Calculated properties

SiO2(101) (α-cristobalite, 4.9 single silanols/nm²), band of the bend of OH bonded to Si (the lower in wavenumber of 2 such; 3 modes per cell) at the reacting site after the step In-O-H* + HfCl4 → In-O-HfCl3* + HCl (earlier: InMe3 binds at O-H and loses Me as CH4, then H2O replaces the grafted group's Me with OH, releasing CH4 (twice)), simulation cell of 1.6 nm²; r²SCAN+rVV10 (remark: such values missed their lab check in r2SCAN+rVV10; the product may have lower forms); intensity-weighted band center in the harmonic approximation 870 cm-1
hydroxylated (001)-oriented monoclinic HfO2 surface with 7.6 × 10¹⁴ bridging OH/cm², band of the O-H stretch of hydrogen-bonded OH bonded to two Hf (the higher in wavenumber of 2 such; one mode per cell) at the reacting site after the step O-H* + (O)2HfCl2* → (O)3HfCl* + HCl (earlier: HfCl4 binds at O-H and loses Cl as HCl, then the grafted group loses Cl as HCl to another O-H; one surface proton had also moved), simulation cell of 1.1 nm²; rev-vdW-DF2 (remark: such values missed their lab check in r2SCAN+rVV10; the product may have lower forms); harmonic frequency ω 3323 cm-1
hydroxylated alpha-Al2O3 (0001) carrying 15.3 × 10¹⁴ bridging OH/cm², band of the bend of OH bonded to two Al (the 3rd highest in wavenumber of 3 such; 2 modes per cell) at the reacting site before the step Ru(dmbd)(CO)3 → Ru(dmbd)(CO)2* + CO (dmbd = 2,3-dimethylbutadiene), simulation cell of 1.4 nm²; r²SCAN+rVV10 (remark: such values missed their lab check in r2SCAN+rVV10; less sure, as it couples to atoms that were held); intensity-weighted band center in the harmonic approximation 763 cm-1; ν̃_harm with H replaced by ²H 610 cm-1
a-InGaZnO4 surface at a coverage of 6.9 OH/nm², band of the Ga-O stretch of O bonded to Ga and Mo (mixed with the Mo-O stretch of O bonded to Ga and Mo; one mode per cell) at the reacting site after the step O-MoO2Cl* + H2O → O-MoO2(OH)* + HCl (earlier: MoO2Cl2 binds at O-H and loses Cl as HCl), simulation cell of 1.2 nm²; r²SCAN+rVV10 (remark: such values missed their lab check in r2SCAN+rVV10; one small patch, and a learned potential made the glass; the product may have lower forms); harmonic frequency ω 511 cm-1; ν̃_harm with H replaced by ²H 510 cm-1
OZn, sodium incorporated on the zinc sublattice complexed with sulfur incorporated on the oxygen sublattice, charge +3, C1 but nearly Cs symmetry, local vibrational mode: the 2nd highest of 6 found about its light atoms, an asymmetric O-S-O stretch; RPBE at r²SCAN's lattice (remark: its lab check passed, but had no case like this; further local modes may be missing); harmonic frequency ω 719 cm-1
β-Si3N4(0001) with 6.0 NH2 and 6.0 NH per nm², band of the antisymmetric Mo-F stretch of F bonded to Mo (mixed with the motion of the slab's own bonds; 2 modes per cell) at the reacting site after the step N-H* + MoF6 → N-MoF5* + HF, 1.5 nm² cell; rev-vdW-DF2 (remark: such values missed their lab check in r2SCAN+rVV10; other bonds also changed, which the equation doesn't show; the product may have lower forms; less sure, as it couples to atoms that were held); intensity-weighted band center in the harmonic approximation 598 cm-1
clean Ru(0001), band of the Al-O stretch of O bonded to Al, C and Ru (one mode per cell) at the reacting site after the step AlMe2(OiPr) → AlMe(OiPr)* + Me*, simulation cell of 1.0 nm²; rev-vdW-DF2 (remark: such values missed their lab check in r2SCAN+rVV10; the product may have lower forms); harmonic frequency ω 493 cm-1
Si(100)-(2×1) with the dangling bond of each dimer atom saturated by H, band of the bend of SiH bonded to three Si (the higher in wavenumber of 2 such; one mode per cell) at the reacting site after the step Si-H* + Ir(acac)3 → Si-Ir(acac)2* + Hacac, simulation cell of 1.2 nm²; DFT (PBEsol) (remark: the product may have lower forms); harmonic frequency ω 639 cm-1